DFT results

Ga5P2As3 in R3m, #160, (11-20) surface, 7.9 Å thick layer by DFT-PBEsol => average nearest-neighbor distance 2.383 Å, vertical distance between the film's topmost and bottommost nuclei 6.600 Å, closest atom–atom distance 2.319 Å
Ge4S2SeTe in Cm, #8, (010) surface, 5.9 Å thick layer by DFT-PBEsol => average nearest-neighbor distance 2.446 Å, vertical distance between the film's topmost and bottommost nuclei 4.191 Å, closest atom–atom distance 2.213 Å
Cd3Th, (0001)-oriented film, t ≈ 10 Å, outermost Cd atoms replaced with Zn by DFT-PBEsol => average nearest-neighbor distance 2.856 Å, thickness excluding van der Waals radii 7.051 Å, nearest-neighbour distance from a substitution site to the rest of the slab 2.918 Å
hexagonal RuZrP, (10-10) surface, 11.1 Å thick layer by DFT-PBEsol => average nearest-neighbor distance 2.502 Å, vertical distance between the film's topmost and bottommost nuclei 9.867 Å, closest atom–atom distance 2.401 Å
wurtzite InN in P6_3mc, #186, (10-10) surface, 12.2 Å thick layer by DFT (LDA) => average nearest-neighbor distance 2.086 Å, vertical distance between the film's topmost and bottommost nuclei 10.08 Å, closest atom–atom distance 2.016 Å
Te-I, (10-11) surface, 5.3 Å thick layer by DFT-PBEsol => average nearest-neighbor distance 2.697 Å, vertical distance between the film's topmost and bottommost nuclei 5.948 Å
GaSe in P6_3/mmc, #194, (11-20) surface, 5.7 Å thick layer by DFT-PBE => average nearest-neighbor distance 2.712 Å, vertical distance between the film's topmost and bottommost nuclei 3.670 Å, closest atom–atom distance 2.701 Å
YNi2Ge2 in I4/mmm, (100) surface, 8.1 Å film by DFT-PBE => average nearest-neighbor distance 2.457 Å, vertical distance between the film's topmost and bottommost nuclei 6.672 Å, closest atom–atom distance 2.322 Å